{"formula": "C22H12Te4", "sg": "P-1", "xc": "SG4", "remark": "doubtful", "harmonic average of the effective mass of holes over crystal directions [m₀]": 2.375}
{"formula": "BaP3", "sg": "P21/c", "xc": "DFT (LDA)", "remark": "doubtful", "harmonic average of the effective mass of holes over crystal directions [m₀]": 0.641}